First-principles data

copper vanadium sulfide Cu2VS4 [P-42m] by LDA => softest optical mode frequency at q = 0 (negative if unstable) 83.79 cm-1
indium aluminum telluride InAlTe3 [R3m], two-dimensional structure, layer number N = 1 by rVV10 => cleaving energy 0.4 J m⁻²
gold indium antimonide Au4In2Sb [R-3m], (0001) surface plane, 13.2-Å-thick slab by HSE06 => work function 4.4 eV
K2ZnF4 [I4/mmm] by r2SCANh => computed largest energy gap near the Fermi level 6.275 eV, computed gap between the highest occupied and lowest unoccupied levels 6.275 eV
calcium cobalt phosphide CaCo2P2 [P3_221], As_P center, As doping level: 16.7% by PBE0 (remark: doubtful) => computed largest energy gap near the Fermi level 1.292 eV, computed gap between the highest occupied and lowest unoccupied levels 1.292 eV
CuBC4N4 [P-43m], Pt_Cu center, 1/4 substitution by HSE06 => computed gap between the highest occupied and lowest unoccupied levels 2.974 eV, net magnetic moment of the simulation cell (spin only) 1 μ_B, largest on-site spin moment 0.685 μ_B
Sc-Pd-Cu compound Sc3Pd2Cu [P4/mmm] by HSE06 => computed bandgap 0.0 eV
V3Zn3Al [P63/m], (0001) surface, 10.9 Å film by GAM => DOS near E_F (about ±0.2 eV) 0.802 states/eV per atom
titanium gold carbide Ti2Au2C [R-3m], (11-20) surface plane, 10.6-Å-thick slab by r2SCAN => mean nearest-neighbour distance 2.329 Å, height difference between the highest and lowest nuclei in the film 9.142 Å, shortest interatomic distance d_min 1.967 Å
lithium magnesium iodide Li2MgI4 [Cmmm], neutral V_I center (5-fold site), simulation box of 42 atoms by PBEsol => net magnetic moment of the simulation cell (spin only) 1 μ_B, largest on-site spin moment 0.199 μ_B
Ti-Al-Mo compound TiAlMo12 [P2/m] by mBEEF (remark: doubtful: it includes the strain energy of another functional's geometry) => E_f -0.1 eV/atom
TaWMo3S10 [Cm], sheet, 1 layer by r2SCAN (remark: doubtful: it includes the strain energy of another functional's geometry) => E_f -1.0 eV/atom
Ni2CuAl4 [R3m], (11-20) surface, 4.1 Å film by LDA (remark: doubtful: the k-mesh, or the interpolation on it, may be too coarse) => DOS near E_F (about ±0.2 eV) 0.621 states/eV per atom
Mg-W-Pd compound Mg2WPd9 [P4/mmm], neutral Pd_W center, pure-element reservoirs, 48-atom supercell by r2SCAN => E_f 0.0 eV
lithium nickel oxide Li2NiO2 [P-3m1], (0001) surface plane, 9.9-Å-thick slab by PBEsol+U => electron affinity χ 0.4 eV
Sn4PtS8Se2 [Cm], two-dimensional structure, number of layers: 2 by rVV10 (remark: doubtful: the reference from which the result counts may be unsound) => electron affinity χ 5.3 eV